Calculated properties

monolayer α-In2Se3 (tetrahedral side down) sliding over monolayer α-In2Se3 (tetrahedral side up) from the AcBbA BcCaB to the AcBbA CaAbC configuration, P⊥ = 1 GPa, sites bottom → top, anions uppercase by optB86b-vdW (remark: not checked against measurements; a layer's own planes slip at some shifts, so it may keep its form only by symmetry) -> lattice const. (fixed to the 1L value) 4.047 Å, change in the electrostatic potential discontinuity, top-side minus bottom-side vacuum 28.8 mV, switchable P_2D (half the absolute change in vertical dipole per area) 0.127 pC/m
a parallel bilayer of HfS2 on GaS sliding from AbbA BcA to AbbA CaB stacking, sites lettered from the bottom, anions in capitals, strained to a common lattice by optB86b-vdW (remark: not checked against measurements) -> a-axis lattice constant 3.602 Å, change in the electrostatic potential discontinuity, top-side minus bottom-side vacuum 66.7 mV, switchable P_2D (half the absolute change in vertical dipole per area) 0.295 pC/m
a parallel bilayer of ZrS2 on H-MoTe2 sliding from AbA BcA to AbA CaB stacking, sites lettered from the bottom, anions in capitals, strained to a common lattice by LDA (remark: not checked against measurements) -> a-axis lattice constant 3.529 Å
2L-PtSe2 (antiparallel, AbC AcB → AbC BaC sliding), with +4% biaxial strain applied, stacking notation starts at the bottom, capitals mark anions by optB86b-vdW (remark: not checked against measurements) -> a (fixed at the monolayer value for the given strain) 3.858 Å, change in the electrostatic potential discontinuity, top-side minus bottom-side vacuum -157.4 mV, switchable P_2D (half the absolute change in vertical dipole per area) 0.697 pC/m, 2D elastic stiffness constant C11 of the monolayer 63.9 N/m, 2D elastic stiffness constant C12 of the monolayer 11.0 N/m
5-layer stack of WSe2 in AbA BcB AbA BaB CbC stacking, stacking written from the bottom layer up, anion sites capitalized by optB86b-vdW (remark: not checked against measurements) -> lattice const. (fixed to the 1L value) 3.297 Å, interlayer binding energy Eb per interface 24.98 meV Å⁻², electrostatic potential step Δφ across the slab (vacuum above minus below) 50.8 mV, 2D electric polarization along the upward surface normal 0.450 pC/m
a 4-layer stack of GaSe in AbbA BccB CaaC AbbA stacking, sites lettered from the bottom, anions in capitals by optB86b-vdW (remark: not checked against measurements) -> lattice const. (fixed to the 1L value) 3.773 Å, interlayer binding energy Eb per interface 18.73 meV Å⁻², electrostatic potential step Δφ across the slab (vacuum above minus below) -70.6 mV, 2D electric polarization along the upward surface normal -0.625 pC/m
an antiparallel bilayer of PtS2 sliding from AbC AcB to AbC BaC stacking, sites lettered from the bottom, anions in capitals by r2SCAN+rVV10 -> lattice const. (fixed to the 1L value) 3.527 Å
a parallel bilayer of InSe sliding from AbbA BccB to AbbA CaaC stacking, at +1% biaxial strain, sites lettered from the bottom, anions in capitals by rev-vdW-DF2 (remark: not checked against measurements) -> a (fixed at the monolayer value for the given strain) 4.075 Å, change in the electrostatic potential discontinuity, top-side minus bottom-side vacuum 7.5 mV, switchable P_2D (half the absolute change in vertical dipole per area) 0.033 pC/m, 2D elastic stiffness constant C11 of the monolayer 48.7 N/m, 2D elastic stiffness constant C12 of the monolayer 12.1 N/m
5-layer MoS2 with AbA BaB AcA CbC BcB stacking, stacking written from the bottom layer up, anion sites capitalized by rev-vdW-DF2 (remark: not checked against measurements) -> lattice const. (fixed to the 1L value) 3.163 Å, interlayer binding energy Eb per interface 22.72 meV Å⁻², electrostatic potential step Δφ across the slab (vacuum above minus below) -126.6 mV, 2D electric polarization along the upward surface normal -1.121 pC/m
2L-HfS2 (antiparallel, AbC AcB → AbC BaC sliding), stacking written from the bottom layer up, anion sites capitalized by rev-vdW-DF2 (remark: not checked against measurements) -> lattice const. (fixed to the 1L value) 3.617 Å, change in the electrostatic potential discontinuity, top-side minus bottom-side vacuum -94.4 mV, switchable P_2D (half the absolute change in vertical dipole per area) 0.418 pC/m, 2D elastic stiffness constant C11 of the monolayer 83.9 N/m, 2D elastic stiffness constant C12 of the monolayer 14.4 N/m
5-layer stack of WS2 in AbA BcB CbC BaB AbA stacking, stacking written from the bottom layer up, anion sites capitalized by rev-vdW-DF2 (remark: not checked against measurements) -> lattice const. (fixed to the 1L value) 3.170 Å, interlayer binding energy Eb per interface 22.71 meV Å⁻², electrostatic potential step Δφ across the slab (vacuum above minus below) -122.4 mV, 2D electric polarization along the upward surface normal -1.084 pC/m
MoSe2 (5 ML, layer sequence AbA CaC AbA CaC AbA), stacking written from the bottom layer up, anion sites capitalized by rev-vdW-DF2 (remark: not checked against measurements) -> lattice const. (fixed to the 1L value) 3.294 Å, interlayer binding energy Eb per interface 22.59 meV Å⁻², electrostatic potential step Δφ across the slab (vacuum above minus below) 0.0 mV, 2D electric polarization along the upward surface normal 0.000 pC/m
single-layer Ga2Se3 with an α-In2Se3-type structure, ε_biaxial = -2%, optimised from a polar initial guess, 4-coordinated metal side down and 6-coordinated side up by r²SCAN (remark: not checked against measurements) -> a-axis lattice constant 3.717 Å, thickness between the outermost atomic planes 6.35 Å, height of the middle anion above the metals' mean 0.353 Å, 2D electric polarization along the upward surface normal -11.68 pC/m, electrostatic potential difference (top vacuum minus bottom vacuum) -1.320 V, mean in-plane 2D stress (positive if tensile) -3.00 N/m
parallel bilayer of CdI2-type ZnCl2 on H-MoTe2 sliding from AbA BcA to AbA CaB stacking, stacking written from the bottom layer up, anion sites capitalized, lattice mismatch fully accommodated by strain by r2SCAN+rVV10 (remark: not checked against measurements) -> a-axis lattice constant 3.533 Å, biaxial strain of the H-MoTe2 layer -0.1 %, biaxial strain of the CdI2-type ZnCl2 layer 0.17 %, change in the electrostatic potential discontinuity, top-side minus bottom-side vacuum 21.2 mV, switchable P_2D (half the absolute change in vertical dipole per area) 0.094 pC/m, interlayer binding energy (in AbA BcA stacking) 15.44 meV/Å²
parallel bilayer of WS2 on MoS2 sliding from AbA BcB to AbA CaC stacking, stacking written from the bottom layer up, anion sites capitalized, lattice mismatch fully accommodated by strain by optB86b-vdW (remark: not checked against measurements) -> a-axis lattice constant 3.165 Å, change in the electrostatic potential discontinuity, top-side minus bottom-side vacuum 115.9 mV, switchable P_2D (half the absolute change in vertical dipole per area) 0.513 pC/m
an antiparallel bilayer of SnS2 sliding from AbC AcB to AbC BaC stacking, under a vertical pressure of 2 GPa, sites lettered from the bottom, anions in capitals by optB86b-vdW (remark: not checked against measurements) -> lattice const. (fixed to the 1L value) 3.669 Å, change in the electrostatic potential discontinuity, top-side minus bottom-side vacuum -76.0 mV, switchable P_2D (half the absolute change in vertical dipole per area) 0.336 pC/m, 2D elastic stiffness constant C11 of the monolayer 73.3 N/m, 2D elastic stiffness constant C12 of the monolayer 17.4 N/m
a parallel bilayer of WSi2N4 sliding from AbBcBbA BcCaCcB to AbBcBbA CaAbAaC stacking, sites lettered from the bottom, anions in capitals by LDA (remark: not checked against measurements) -> lattice const. (fixed to the 1L value) 2.885 Å, change in the electrostatic potential discontinuity, top-side minus bottom-side vacuum -277.3 mV, switchable P_2D (half the absolute change in vertical dipole per area) 1.228 pC/m, barrier to relative in-plane translation of the layers 9.97 meV per unit cell, area-normalized sliding barrier 1.383 meV Å⁻², ideal interlayer shear strength 421 MPa
ZrS2-on-GaSe bilayer (parallel, AbbA BcA → AbbA CaB sliding), stacking written from the bottom layer up, anion sites capitalized, lattice mismatch fully accommodated by strain by r2SCAN+rVV10 (remark: not checked against measurements) -> a-axis lattice constant 3.715 Å, GaSe layer strain (biaxial) -0.96 %, ZrS2 layer strain (biaxial) 1.04 %, change in the electrostatic potential discontinuity, top-side minus bottom-side vacuum 50.8 mV, switchable P_2D (half the absolute change in vertical dipole per area) 0.225 pC/m, interlayer binding energy (in AbbA BcA stacking) 16.01 meV/Å²
parallel bilayer of SnS2 on H-MoTe2 sliding from AbA BcA to AbA CaB stacking, stacking written from the bottom layer up, anion sites capitalized, lattice mismatch fully accommodated by strain by r2SCAN+rVV10 (remark: not checked against measurements) -> a-axis lattice constant 3.593 Å, biaxial strain of the H-MoTe2 layer 1.6 %, SnS2 layer strain (biaxial) -1.71 %
4-layer stack of BN in Ab Bc Ca Bc stacking, stacking written from the bottom layer up, anion sites capitalized by optB86b-vdW (remark: not checked against measurements) -> lattice const. (fixed to the 1L value) 2.510 Å, interlayer binding energy Eb per interface 25.32 meV Å⁻², electrostatic potential step Δφ across the slab (vacuum above minus below) 145.8 mV, 2D electric polarization along the upward surface normal 1.291 pC/m
bilayer of MoSSe (Se-Mo-S from the bottom) on MoSSe (S-Mo-Se from the bottom) sliding from AbA BaB to AbA CbC stacking, stacking written from the bottom layer up, anion sites capitalized by optB86b-vdW (remark: not checked against measurements) -> lattice const. (fixed to the 1L value) 3.225 Å
a bilayer of WSSe (S-W-Se from the bottom) on MoSSe (Se-Mo-S from the bottom) sliding from AbA BcB to AbA CaC stacking, sites lettered from the bottom, anions in capitals, strained to a common lattice by LDA (remark: not checked against measurements) -> a-axis lattice constant 3.186 Å, change in the electrostatic potential discontinuity, top-side minus bottom-side vacuum 196.6 mV, switchable P_2D (half the absolute change in vertical dipole per area) 0.870 pC/m, energy barrier for sliding out of AbA CaC stacking 21.22 meV per unit cell, sliding energy barrier per unit area from AbA CaC stacking 2.414 meV Å⁻², sliding barrier (out of AbA BcB stacking) 19.24 meV per unit cell
1L PtSe2 sliding on 1L HfS2 in parallel orientation from AbC-AbC to AbC-BcA stacking, stacking written from the bottom layer up, anion sites capitalized, lattice mismatch fully accommodated by strain by rev-vdW-DF2 (remark: not checked against measurements) -> a-axis lattice constant 3.663 Å, change in the electrostatic potential discontinuity, top-side minus bottom-side vacuum 71.7 mV, switchable P_2D (half the absolute change in vertical dipole per area) 0.317 pC/m
anti-aligned HfSe2-on-ZrSe2 bilayer under in-plane interlayer translation from the AbC AcB to the AbC BaC registry, stacking written from the bottom layer up, anion sites capitalized, lattice mismatch fully accommodated by strain by optB86b-vdW (remark: not checked against measurements) -> a-axis lattice constant 3.745 Å, change in the electrostatic potential discontinuity, top-side minus bottom-side vacuum -168.6 mV, switchable P_2D (half the absolute change in vertical dipole per area) 0.747 pC/m
a CuInP2S6-type monolayer of CuInP2S6, relaxed from a polar start, dipole pointing up by GGA-PBEsol (remark: not checked against measurements; another form is lower than the polar one) -> a-axis lattice constant 6.048 Å, thickness between the outermost atomic planes 3.36 Å, 2D electric polarization along the upward surface normal 3.680 pC/m, electrostatic potential difference (top vacuum minus bottom vacuum) 0.416 V
single-layer In2S3 with an α-In2Se3-type structure, ε_biaxial = -2%, optimised from a polar initial guess, 4-coordinated metal side down and 6-coordinated side up by r2SCAN+rVV10 (remark: not checked against measurements; another form is lower than the polar one) -> a-axis lattice constant 3.792 Å, thickness between the outermost atomic planes 6.46 Å, height of the middle anion above the metals' mean 0.364 Å, 2D electric polarization along the upward surface normal -14.80 pC/m, electrostatic potential difference (top vacuum minus bottom vacuum) -1.671 V, mean in-plane 2D stress (positive if tensile) -2.60 N/m
1L PtSe2 sliding on 1L ZrS2 in parallel orientation from AbC-AbC to AbC-BcA stacking, stacking written from the bottom layer up, anion sites capitalized, lattice mismatch fully accommodated by strain by r2SCAN+rVV10 (remark: not checked against measurements) -> a-axis lattice constant 3.682 Å, ZrS2 layer strain (biaxial) 0.15 %, PtSe2 layer strain (biaxial) -0.14 %, change in the electrostatic potential discontinuity, top-side minus bottom-side vacuum 50.7 mV, switchable P_2D (half the absolute change in vertical dipole per area) 0.224 pC/m, interlayer binding energy (in AbC AbC stacking) 18.28 meV/Å²
antiparallel bilayer of PtS2 on GaS sliding from AbbA BaC to AbbA CbA stacking, stacking written from the bottom layer up, anion sites capitalized, lattice mismatch fully accommodated by strain by r2SCAN+rVV10 (remark: not checked against measurements) -> a-axis lattice constant 3.552 Å, GaS layer strain (biaxial) -0.69 %, PtS2 layer strain (biaxial) 0.69 %, change in the electrostatic potential discontinuity, top-side minus bottom-side vacuum -90.1 mV, switchable P_2D (half the absolute change in vertical dipole per area) 0.399 pC/m, interlayer binding energy (in AbbA CbA stacking) 16.76 meV/Å²
a 3-layer stack of MoSi2N4 in AbBcBbA CaAbAaC AbBcBbA stacking, sites lettered from the bottom, anions in capitals by r2SCAN+rVV10 -> lattice const. (fixed to the 1L value) 2.891 Å
parallel bilayer of boron phosphide on WS2 sliding from AbA Bc to AbA Ca stacking, stacking written from the bottom layer up, anion sites capitalized, lattice mismatch fully accommodated by strain by rev-vdW-DF2 (remark: not checked against measurements) -> a-axis lattice constant 3.190 Å
0°-aligned H-MoTe2 bilayer undergoing interlayer slip from AbA BcB to AbA CaC, with +2% biaxial strain applied, stacking notation starts at the bottom, capitals mark anions by LDA (remark: not checked against measurements) -> a (fixed at the monolayer value for the given strain) 3.534 Å, change in the electrostatic potential discontinuity, top-side minus bottom-side vacuum 165.7 mV, switchable P_2D (half the absolute change in vertical dipole per area) 0.733 pC/m, barrier to relative in-plane translation of the layers 30.13 meV per unit cell, area-normalized sliding barrier 2.786 meV Å⁻², ideal interlayer shear strength 700 MPa
trilayer WSe2–MoSe2–WSe2 stacked AbA–BcB–CaC from the bottom up, stacking written from the bottom layer up, anion sites capitalized, lattice mismatch fully accommodated by strain by LDA (remark: not checked against measurements) -> a-axis lattice constant 3.250 Å, electrostatic potential step Δφ across the slab (vacuum above minus below) -135.3 mV, 2D electric polarization along the upward surface normal -1.198 pC/m